Simulation summary

Compound & Symmetry & Case & Functional & Remark & Result & experiment \\
\hline
Cu$_2$SnTe$_3$ & Cm & Ag at the Cu position, 1 in 10 & DFT-HSE06 & doubtful: it includes the strain energy of another functional's geometry & substitution energy 0.1 eV & - \\
ScTiIrNi & F$\bar{4}$3m & neutral Sc-on-Ir antisite defect, 32-atom cell & r2SCAN+rVV10 & - & N(E) within ~0.4 eV of E$_F$ 0.896 states/eV per atom & - \\
(1 1 0) Co$_4$CuGa$_5$ surface & P4/mmm & 8.0 Å film & DFT-HSE06 & - & N(E) within ~0.2 eV of E$_F$ 0.233 states/eV per atom; largest local spin magnetic moment μ$_{spin}$ 1.841 Bohr magnetons & - \\
(11$\bar{2}$0) AgTlO$_2$ surface & R$\bar{3}$m & 12.0 Å film & MS-PBEl & doubtful & E$_{vac}$ − E$_F$ 5.0 eV & - \\
Re3Fe3AlGa & Fmmm & - & optPBE-vdW & - & N(E) within ~0.4 eV of E$_F$ 0.964 states/eV per atom; spin polarisation in the vicinity of the Fermi level -13.59 %; largest local spin magnetic moment μ$_{spin}$ 2.309 Bohr magnetons & - \\
Y$_5$Ir$_2$Sb & I4/mcm & La at the Y position (3-fold site), 10% La & HSE12s & - & N(E) within ~0.4 eV of E$_F$ 0.719 states/eV per atom & - \\
Rh$_2$Sb & Pnma & neutral Rh vacancy (site 2 of 2), 24-atom cell, Rh-rich & DFT-r2SCAN & - & energy of formation 0.5 eV & - \\
(0 1 0) CuGa$_2$AsSe$_2$ surface & Cmc2$_1$ & 6.8 Å film & DFT-PBEsol & - & ionization potential (IP) 5.0 eV & - \\
V2W & Fd-3m & - & HISS & - & N(E) within ~0.4 eV of E$_F$ 0.380 states/eV per atom & - \\
TlBr & Cmcm & sheet, 4 layers & rev-vdW-DF2 & - & theoretical smallest valence-to-conduction band gap at the same k-point 2.193 eV & bulk TlBr (CsCl structure, Pm-3m): smallest direct gap 3.02 eV (4.2 K, X6+ to X6-) \\
MoRuNi & - & (010)-oriented film, about 8 Å thick (on the ordered crystal's own axes) & DFT-PBEsol & - & E$_{vac}$ − E$_F$ 4.9 eV & - \\
(1 1 0) ThIrBi surface & F$\bar{4}$3m & 9.6 Å film & DFT-HSE06 & - & theoretical band-gap energy 0.5 eV & - \\
Zr8MoWGe6 & I-42m & - & DFT-r2SCAN & - & enthalpy of formation -0.7 eV/atom & - \\
Ti$_3$Nb$_2$Al$_2$C$_3$ & R$\bar{3}$m & neutral Ti-on-Nb antisite defect, 40-atom cell, from the pure elements & DFT-r2SCAN & - & energy of formation -0.4 eV & - \\
NbW$_4$AlN$_6$ & P3m1 & - & PET-OMat-S (machine-learned potential) & - & VRH shear modulus G 68.53 GPa; E$_{Hill}$ 189.1 GPa; elastic constant C$_{11}$ 324.2 GPa; elastic constant C$_{12}$ 197.9 GPa; elastic constant C$_{13}$ 204.3 GPa; elastic constant C$_{33}$ 564.4 GPa & - \\
AlPSiS & P3m1 & ultrathin sheet, 3 layers & r2SCAN+D3(BJ) & doubtful & ionization potential (IP) 6.4 eV & - \\